* HgCd2S3 (Cc): strained cells' levels (r2SCAN, without spin-orbit coupling) deformation potential constant E1 for electrons 4.2 eV